Calculated properties

Q: What does LC-ωPBE-D3(BJ)/SMD//B3LYP-D4 give for the aq. reaction producing CH$_3$COOH + SiH$_2$(OH)(OSbH$_2$) from CH$_3$C(O)OOH + SiH$_2$(OH)(SbH$_2$) (undissociated solutes at 1 mol L⁻¹ in pure water, no explicit solvent molecules) (remark: checked against only a few measurements)?
A: The free energy of reaction ΔG$_r$ (T = 25 °C) is -421.5 kJ mol⁻¹.

Q: What does DLPNO-CCSD(T)/CBS//B3LYP-D4 plus ωB97M-V/SMD solvation give for Si(OH)$_2$(OSiH$_3$)(CH$_2$CH$_3$) + H$_3$PO$_4$ → Si(OH)$_2$(CH$_2$CH$_3$)(OP(O)(OH)$_2$) + SiH$_3$(OH) in water (undissociated solutes at 1 mol L⁻¹ in pure water, no explicit solvent molecules) (remark: checked against only a few measurements)?
A: The free energy of reaction ΔG$_r$ (T = 25 °C) is 7.6 kJ mol⁻¹.

Task: estimate the ωB97M-V/C-PCM//B3LYP-D4 result for the aqueous reaction Si(OH)2(OSiH3)(CH2CH3) + H2O → Si(OH)3(CH2CH3) + SiH3(OH) (undissociated molecules at 1 mol/L in pure water, no explicit solvent) (remark: checked against only a few measurements).
Answer: free energy of reaction ΔG$_r$ (T = 25 °C) 7.5 kJ mol⁻¹

Q: What does LC-ωPBE-D3(BJ)/SMD//B3LYP-D4 give for the aq. reaction producing CH$_3$COOH + SiF(OH)$_3$ from CH$_3$C(O)OOH + SiHF(OH)$_2$ (undissociated solutes at 1 mol L⁻¹ in pure water, no explicit solvent molecules) (remark: checked against only a few measurements)?
A: The free energy of reaction ΔG$_r$ (T = 25 °C) is -449.1 kJ mol⁻¹.

Q: What does ωB97M-V/SMD//B3LYP-D4 give for the aqueous HF + Zr(OH)$_3$(NHZr(OH)$_3$) reaction that gives Zr(OH)$_3$(NH$_2$) + ZrF(OH)$_3$ (undissociated solutes at 1 mol L⁻¹ in pure water, no explicit solvent molecules) (remark: checked against only a few measurements; the continuum hydrates HF too weakly)?
A: The free energy of reaction ΔG$_r$ (T = 25 °C) is -130.4 kJ mol⁻¹ and the electronic energy of reaction is -114.0 kJ mol⁻¹.

Task: estimate the PBE0-D3(BJ)/SMD//B3LYP-D4 result for the conversion of In(OH)$_2$(OInF$_2$(H$_2$O))(H$_2$O) into InF$_3$(H$_2$O) and In(OH)$_3$(H$_2$O) by reaction with HF in water (undissociated solutes at 1 mol L⁻¹ in pure water, no explicit solvent molecules) (remark: checked against only a few measurements; the continuum hydrates HF too weakly).
Answer: free energy of reaction ΔG$_r$ (T = 25 °C) 13.2 kJ mol⁻¹

Q: What does r2SCAN-D4/SMD//B3LYP-D4 give for CH$_3$COOH + Si(OH)$_2$(OSiH$_3$)$_2$ → Si(OH)$_2$(OSiH$_3$)(OC(O)(CH$_3$)) + SiH$_3$(OH) in water (undissociated solutes at 1 mol L⁻¹ in pure water, no explicit solvent molecules) (remark: checked against only a few measurements)?
A: The free energy of reaction ΔG$_r$ (T = 25 °C) is 28.1 kJ mol⁻¹.

Task: estimate the ωB97M-V/SMD//B3LYP-D4 result for the conversion of Ga(OH)$_2$(OGaF$_2$(H$_2$O))(H$_2$O) into GaF$_2$Cl(H$_2$O) and Ga(OH)$_3$(H$_2$O) by reaction with HCl in water (undissociated solutes at 1 mol L⁻¹ in pure water, no explicit solvent molecules) (remark: checked against only a few measurements).
Answer: free energy of reaction ΔG$_r$ (T = 25 °C) -22.8 kJ mol⁻¹ and electronic energy of reaction -12.0 kJ mol⁻¹

Task: estimate the LC-ωPBE-D3(BJ)/SMD//B3LYP-D4 result for the aqueous reaction HCl + Ge(OH)(GeH3)3 → H2O + GeCl(GeH3)3 (undissociated molecules at 1 mol/L in pure water, no explicit solvent) (remark: checked against only a few measurements).
Answer: free energy of reaction ΔG$_r$ (T = 25 °C) -59.4 kJ mol⁻¹

Task: estimate the DLPNO-CCSD(T)/CBS//B3LYP-D4 plus ωB97M-V/SMD solvation result for the aqueous reaction CH3C(O)OOH + H16OSi10 (SMILES O[SiH]1[SiH]2[SiH2][SiH]3[SiH2][SiH]([SiH2]2)[SiH2][SiH]1[SiH2]3) → CH3COOH + H16O2Si10 (SMILES O[SiH]1O[SiH]2[SiH2][SiH]3[SiH2][SiH]([SiH2]2)[SiH2][SiH]1[SiH2]3) (undissociated solutes at 1 mol L⁻¹ in pure water, no explicit solvent molecules) (remark: checked against only a few measurements).
Answer: free energy of reaction ΔG$_r$ (T = 25 °C) -504.8 kJ mol⁻¹

Q: What does PBE0-D3(BJ)/SMD//B3LYP-D4 give for the aq. reaction producing CH$_3$COOH + Si(OH)(NH$_2$)(SiH$_3$)(OSiH$_3$) from CH$_3$C(O)OOH + Si(OH)(NH$_2$)(SiH$_3$)$_2$ (undissociated solutes at 1 mol L⁻¹ in pure water, no explicit solvent molecules) (remark: checked against only a few measurements)?
A: The free energy of reaction ΔG$_r$ (T = 25 °C) is -514.1 kJ mol⁻¹.

Task: estimate the DLPNO-CCSD(T)/CBS//B3LYP-D4 plus ωB97M-V/SMD solvation result for the aqueous reaction C2H10O3Si3 (SMILES C[Si]1(C)O[SiH2]O[SiH2]O1) + HF → SiF(CH3)2(OSiH2OSiH2OH) (undissociated solutes at 1 mol L⁻¹ in pure water, no explicit solvent molecules) (remark: checked against only a few measurements; the continuum hydrates HF too weakly).
Answer: free energy of reaction ΔG$_r$ (T = 25 °C) -20.1 kJ mol⁻¹